Calculated properties

HfO2 (space group #29), Sr_Hf, total magnetic moment 1 μB for q = -1 and 0 μB for q = -2 by r²SCAN (remark: one charge is never the lowest (negative U); this method missed its lab check) -> charge-state transition level (−1/−2) referenced to the VBM 0.43 eV, charge-state transition level (−1/−2) under the CBM 4.50 eV